crystal & case & method & remark & result \\
\hline
F-terminated amorphous Al$_2$O$_3$ (7.2 F nm⁻²) & tetrakis(ethylmethylamido)hafnium adsorbed, 2.22 nm² cell & transition-state theory on optB88-vdW//r²SCAN+rVV10 & not checked against measurements; includes a rearrangement of the surface; one patch of a glass that a learned potential made; the slab has a lower form & Arrhenius activation energy for molecular desorption (250 °C) 2.91 eV; log10 of the molecular desorption rate constant in s⁻¹ at 150 °C -10.4; log10 of the molecular desorption rate constant in s⁻¹ at 250 °C -3.7; log10 of the molecular desorption rate constant in s⁻¹ at 350 °C 0.8; log10 of the molecular desorption rate constant in s⁻¹ at 450 °C 4.0 \\
bare c-TaN(100) (distorted) & MoO2Cl2 adsorbed on a full inhibitor layer of bis(dimethylamino)dimethylsilane (bound by SiMe2(NMe2)2 → SiC4H12N* + C2H6N*; 1.3 per nm²), 1.54 nm² cell & r²SCAN+rVV10 & not checked against measurements; includes a rearrangement of the surface; its electronic state is in doubt; the ideal slab's distortion is peculiar to this cell & ΔE$_{ads}$ for the molecularly adsorbed state (negative = stable) -5.42 eV \\
molybdenum (110) surface with an ordered (2×1) oxygen adlayer in three-fold hollows at half-monolayer coverage & reaction Ru(EtCp)2 → C14H17Ru* + H* (by C-H scission, on the surface's metal atoms; Ru(EtCp)2 = bis(ethylcyclopentadienyl)ruthenium) at a full inhibitor layer of (dimethylamino)trimethylsilane (bound by SiMe3(NMe2) → SiC3H9* + C2H6N*; 1.1 per nm²), less one molecule per cell,, 1.82 nm² cell, gas at 10 Pa & transition-state theory on optB88-vdW//r²SCAN+rVV10 & not checked against measurements; with estimated vibrations & Arrhenius activation energy for reaction from the adsorbed state (250 °C) 0.82 eV; log10(k/s⁻¹) from the adsorbed state at 250 °C 5.5; log10 of the rate constant of the reverse reaction in s⁻¹ at 250 °C 6.2; decadic logarithm of the reaction probability per incident molecule at 250 °C -1.4 \\
Si$_{0.5}$Ge$_{0.5}$(100) surface in which each Si–Ge dimer has OH on Si and H on Ge, with the OH alternating between the two sides of the row & reaction O-H* + Hf(NMe2)4 → O-Hf(NMe2)3* + HNMe2 (Hf(NMe2)4 = tetrakis(dimethylamido)hafnium) at a full inhibitor layer of (dimethylamino)trimethylsilane (bound by SiMe3(NMe2) + H* → SiC3H9* + C2H7N; 3.3 per nm²), less one molecule per cell,, 1.22 nm² cell & ωB97M-V//r²SCAN+rVV10 & not checked against measurements; one random arrangement of the alloy & reaction energy from the separated reactants to the adsorbed products -1.55 eV; ΔE, separated reactants → separated products -1.55 eV \\
bare TiN(100) & reaction Mo(CO)6 → Mo(CO)5* + CO* at a full inhibitor layer of acetylacetone (enol) (bound by Hacac → C5H7O2* + ½ H2; 3.4 per nm²), 1.78 nm² cell, gas at 10 Pa & transition-state theory on r²SCAN+rVV10 & not checked against measurements; with estimated vibrations & log10 of the rate constant of the reverse reaction in s⁻¹ at 250 °C 12.1 \\
W(110) (clean surface) & reaction HfCl4 → HfCl3* + Cl* at a full inhibitor layer of imidazole (bound by imidazole → C3H3N2* + ½ H2; 6.1 per nm²), 1.48 nm² cell & optB88-vdW//r²SCAN+rVV10 & not checked against measurements; the inhibitors move aside, over an unknown barrier & saddle-point energy relative to the isolated reactants 0.63 eV; activation barrier from the adsorbed state 1.76 eV; ΔE$_{TS}$, inhibited minus uninhibited surface, each at its best site 3.08 eV; reaction energy from the separated reactants to the adsorbed products 0.59 eV \\
Pt(111) (clean surface) & reaction Hf(NMe2)4 → Hf(NMe2)3* + NMe2* (Hf(NMe2)4 = tetrakis(dimethylamido)hafnium) at a full inhibitor layer of butanal (bound by butanal → C4H7O* + ½ H2; 5.4 per nm²), 1.67 nm² cell & rev-vdW-DF2//r²SCAN+rVV10 & not checked against measurements; from a constrained structure, not a true saddle; the reference layer relaxed to a lower form & saddle-point energy relative to the isolated reactants 3.62 eV; activation barrier from the adsorbed state 4.15 eV; ΔE$_{TS}$, inhibited minus uninhibited surface, each at its best site 6.18 eV \\
Rh(111) (clean surface) & reaction MoO2Cl2 → MoOCl2* + O* at a full inhibitor layer of aniline (bound by aniline → C6H6N* + ½ H2; 3.0 per nm²), 0.99 nm² cell & rev-vdW-DF2//r²SCAN+rVV10 & not checked against measurements; its electronic state is in doubt; r2SCAN+rVV10's magnetism here may be an artefact & reaction energy from the separated reactants to the adsorbed products 0.06 eV \\
amorphous HfO$_2$ with 6.7 OH/nm² & ZrCl4 adsorbed on a full inhibitor layer of aniline (bound by aniline + OH* → C6H6N* + H2O; 4.2 per nm²), 1.19 nm² cell & r²SCAN+rVV10 & one patch of a glass that a learned potential made & minimum Zr(molecule)–C(inhibitor) distance 2.77 angstrom; vertical position of the precursor's Zr atom relative to the topmost non-hydrogen atom of the unperturbed layer, positive above 0.4 angstrom; net molecular charge in the adsorbed state (Bader partitioning) -0.09 e \\
bare Ru(0001) & H2 adsorbed on a full inhibitor layer of N,N-dimethylaniline (bound by PhNMe2 → C8H10N* + ½ H2; 1.9 per nm²), 1.57 nm² cell, gas at 10 Pa & transition-state theory on r²SCAN+rVV10 & this method missed its lab check on layers' densities and losses & log₁₀ of the equilibrium fractional surface coverage of the undissociated molecule at 250 °C, reactions excluded -8.4 \\
amorphous SiO2 with 4.1 OH per nm² & (cyclopentadienyl)tris(dimethylamido)hafnium adsorbed on a full inhibitor layer of (dimethylamino)dimethyl(octyl)silane (bound by SiMe2(nOct)(NMe2) + H* → SiC10H23* + C2H7N; 2.8 per nm²), less one molecule per cell,, 1.45 nm² cell & r²SCAN+rVV10 & a better pose may have been missed; one patch of a glass that a learned potential made; the reference layer relaxed to a lower form; the slab has a lower form & shortest H···H distance between the molecule and an inhibitor 2.17 angstrom; vertical position of the precursor's Hf atom relative to the topmost non-hydrogen atom of the unperturbed layer, positive above -0.9 angstrom; net molecular charge in the adsorbed state (Bader partitioning) 0.02 e \\
β-Si$_3$N$_4$(0001) with a mixed termination of Si-H at 6.0 nm⁻² and NH at 6.0 nm⁻² & reaction N-H* + Ru(dmbd)(CO)3 → N-Ru(CO)3(dmbd·H)* (Ru(dmbd)(CO)3 = tricarbonyl(2,3-dimethylbutadiene)ruthenium), 1.50 nm² cell, gas at 10 Pa & transition-state theory on optB88-vdW//r²SCAN+rVV10 & r2SCAN+rVV10 missed its lab check on sticking probabilities; a lower path may exist; with estimated vibrations & log10(k/s⁻¹) from the adsorbed state at 250 °C -16.7 \\